When the short-circuited W(110)/Pca2_1-ZrO2(001)/W(110) heterostructure (8-cation-plane slab, bcc W in-plane strained to the film, sharp interfaces, single domain, polarization measured from the cubic fluorite phase, top interface carrying 1/2 fewer O and 1/2 extra F per outermost cation, P toward the top interface) is calculated with r²SCAN+rVV10 (remark: not checked against measurements), the top-interface n-type SBH change from its stoichiometric value is -0.38 eV.
We ran PBEsol on r²SCAN+rVV10 geometries on a ferroelectric o-phase (Pca21) HfO2 (001) layer between two grounded Ti-terminated TiN (111) contacts (8 cation planes thick, rock-salt TiN strained to fit the film, abrupt single-domain model, polarization counted from cubic fluorite, with 1/2 O removed and 1/2 N added for each outermost cation at its top interface, polarized toward the top interface) (remark: not checked against measurements; a band edge is near the Fermi level in r2SCAN+rVV10, so carriers may spill into the film; electrons in the film probably pin an interface's barrier) and found that its top-interface n-type SBH change from its stoichiometric value is -0.83 eV.
When a Pca2_1 Hf0.5Zr0.5O2(001) ferroelectric capacitor with Si-terminated CoSi2(001) electrodes under short-circuit boundary conditions (8 cation planes thick, ordered alloy, fluorite-type CoSi2 strained to fit the film, abrupt single-domain model, polarization counted from cubic fluorite, with 1/2 O removed and 1/2 F added for each outermost cation at its top interface, polarized away from the top interface) is calculated with r²SCAN+rVV10 (remark: not checked against measurements; the electrode is strained by up to 5.1%), the top-interface n-type SBH change from its stoichiometric value is -0.36 eV.
When a shorted capacitor of polar (Pca21) ZrO2 (001) between Ti-ended TiN(111) electrodes (8 cation planes thick, rock-salt TiN strained to fit the film, abrupt single-domain model, polarization counted from cubic fluorite, with 1 O added for each outermost cation at its top interface, polarized away from the top interface) is calculated with RPBE on r²SCAN+rVV10 geometries (remark: not checked against measurements; a band edge is near the Fermi level in r2SCAN+rVV10, so carriers may spill into the film in the reference capacitor; electrons in the film probably pin an interface's barrier in the reference capacitor), the top-interface n-type SBH change from its stoichiometric value is 0.44 eV.
We ran r²SCAN+rVV10 on the short-circuited Ru(0001)/Pca2_1-HfO2(111)/Ru(0001) heterostructure (6 cation planes thick, hcp Ru strained to fit the film, abrupt single-domain model, polarization counted from cubic fluorite, with 1/2 F added for each outermost cation at its top interface, polarized away from the top interface) (remark: not checked against measurements) and found that its top-interface n-type SBH change from its stoichiometric value is 0.47 eV.
We ran RPBE on r²SCAN+rVV10 geometries on a ferroelectric o-phase (Pca21) Hf0.5Zr0.5O2 (001) layer between two grounded Ti-terminated TiN (111) contacts (8 cation planes thick, ordered alloy, rock-salt TiN strained to fit the film, abrupt single-domain model, polarization counted from cubic fluorite, with Ta in place of all the outermost cations and 1/2 O added for each outermost cation at its top interface, polarized away from the top interface) (remark: not checked against measurements; the film became distorted at an interface; the reference film became distorted at an interface) and found that its top-interface n-type SBH change from its stoichiometric value is 0.34 eV.